Computed values

a Si dangling bond (backed by two N and one O) with P in place of the Si near the interface of SiO2 on Si3N4, 0.7 Å into the amorphous Si3N4 from interface 2
functional: r2SCAN
remark: one site in one model; the same calculation in HSE06 missed its lab check
(0/-1) charge transition level above the VBM of amorphous Si3N4: 1.89 eV